Calculated properties

crystal; symmetry; theory; result
Li5PS4Cl2; Amm2; PBEsol; "lowest optical phonon at the zone centre (negative if imaginary) 70.82 cm⁻¹; mean electronic relative permittivity 4.020; long-wavelength refractive index (mean over directions) 2.005"
CdSiN2; R3m; PBE; lowest optical phonon at the zone centre (negative if imaginary) 116.8 cm⁻¹
ordered In0.25Ga0.75Sb; P3m1; MACE-MPA-0 (machine-learned potential); lowest optical phonon at the zone centre (negative if imaginary) 21.31 cm⁻¹
Hf2TiRuN4; Pmmm; PET-OMat-S (machine-learned potential); lowest optical phonon at the zone centre (negative if imaginary) -176.6 cm⁻¹